Calculated properties

- Mg2SeI2, substitutional sulfur on the selenium site in a sheet, 1 in every 7 substituted: N12-SX conduction band minimum below the vacuum level 2.99 eV
- (001)-oriented lanthanum diarsenide surface [P2_1/c, no. 14], thickness t = 5.1 Å: r²SCAN conduction band minimum below the vacuum level 3.29 eV
- Fr2AsOF5 [I4mm], (100) surface, 6.4 Å film: GGA-PBEsol conduction band minimum below the vacuum level 2.46 eV
- YHBrI [P6_3mc, no. 186], nanosheet, layer count 4: r²SCAN+D3(BJ) (remark: doubtful) conduction band minimum below the vacuum level 2.56 eV
- KLuO2 [P63/mmc], (11-20) surface, 6.7 Å film: optPBE-vdW conduction band minimum below the vacuum level 1.77 eV
- (10-10)-oriented FeMg2BaH8 surface [P-3m1, no. 164], thickness t = 3.9 Å: GGA-PBEsol conduction band minimum below the vacuum level 2.29 eV
- (11-20)-oriented Ac2S2Te surface [P-3m1, no. 164], thickness t = 7.3 Å: TASK conduction band minimum below the vacuum level 1.15 eV
- tin diiodide [C2/m, no. 12], nanosheet, layer count 2: HSE conduction band minimum below the vacuum level 3.65 eV